[PBE] ordered W0.8Mo0.2N (P-6m2, No. 187), under uniaxial strain of +1% in the [0001] direction: average DOS within approximately ±0.2 eV of the Fermi level = 0.567 states/eV per atom
[LDA] Nb2Mo2O11 (R-3m, No. 166) (remark: doubtful): harmonic average of the effective mass of holes over crystal directions = 2.270 m₀